Computed values

We ran RPBE on r2SCAN geometries on W_Ni in a-Ni₅₀Zr₅₀ (averaged over sites) (remark: not checked against measurements; a learned potential made the glass; only 2 sites gave a value) and found that its substitutional formation energy referenced to bulk W and bulk Ni is 1.74 eV.

We ran optB88-vdW//rev-vdW-DF2 on the reaction cyclo[CH2CH2CHCHCH]* → CpH* + H* on Al-terminated D023-ZrAl3(110) (remark: the same calculation in rev-vdW-DF2 missed its lab check) and found that its forward activation barrier from the adsorbed reactant is 1.22 eV.

When initially bare bixbyite Y2O3(111), after adsorbing 6.2 HBr per nm² (1.94 nm² cell) is calculated with HSE06//r2SCAN+rVV10 (remark: a rebuilt layer, which a real surface needn't reach), the E_v of the slab's upper half relative to E_vac is -7.76 eV and the E_LUMO − E_vac for the upper half of the slab is -2.38 eV.

When V_Ge-Hᵢ in germanium (Ge) (most stable configuration of each charge state) is calculated with HSE06 (remark: the spin is unsure), the E_f(strained) − E_f(unstrained) for q = -1 at E_F = E_VBM, hydrostatic ΔV/V_0 = -1.5% is -71 meV, the E_f(strained) − E_f(unstrained) for q = -1 at E_F = E_VBM, hydrostatic ΔV/V_0 = +1.5% is 53 meV, the change in defect formation energy at -2% biaxial strain in the (001) plane, most favorable orientation, charge state -1, Fermi level at the VBM is -305 meV, the change in defect formation energy at +2% biaxial strain in the (001) plane, most favorable orientation, charge state -1, Fermi level at the VBM is -145 meV, the strain-induced shift in formation energy for the lowest-energy defect orientation, uniaxial stress along [110], -1% strain, q = -1, E_F = E_VBM is -132 meV and the strain-induced shift in formation energy for the lowest-energy defect orientation, uniaxial stress along [110], +1% strain, q = -1, E_F = E_VBM is -52 meV.